A neutral Sc-on-Ir antisite (site 1 of 2) in Sc5Ir4Ga (space group P4/mmm) (40-atom cell) was studied in SOGGA11 (remark: doubtful), where its net spin moment of the cell equals 0.232 μB and its largest spin moment on one atom equals 0.099 μB.
Within mTASK, a Rb$_2$MnI$_6$(111) slab (space group No. 225) (6.4 Å film) is found to have a magnetic moment of 0.3 μB per atom.